Calculated properties

r2SCAN ΔSCF predicts that F on O's site next to Sc on Hf's site in monoclinic HfO2 (space group P21/c) (charge 0, on the O site with 3 Hf at 2.04 to 2.14 Å, atom: Sc with 6 O at 2.05 to 2.31 Å and 1 F at 2.19 Å, part of the defect) (remark: such values missed their lab check, which had only other elements) has a core-level Sc 2p binding-energy shift (relative to Sc on Hf's site at charge -1) of 0.52 eV, an initial-state part of the Sc 2p shift (relative to Sc on Hf's site at charge -1) of 0.51 eV and a final-state (screening) part of the Sc 2p shift (relative to Sc on Hf's site at charge -1) of 0.01 eV.